compound, symmetry, system, method, result, measured
ScRhTe3, "Cm, No. 8", nonmagnetic calculation, r2SCAN+rVV10, calculated band gap 0.0 eV, -
BeF2, "Pbcm, No. 57", -, rev-vdW-DF2, density 2.43 g/cm³, "BeF2 (amorphous, vitreous): density 2 g/cm³"